Calculated properties

Co3Cu (I4/mmm), -0.8% isotropic strain within the (110) plane
functional: MEAM (force field)
atomic volume: 11 Å3/atom

defect chalcopyrite Ga2Se4Zn (I-4), -1% isotropic strain within the (001) plane
functional: PBEsol
ε⊥ (normal to the (001) plane): 0.972 %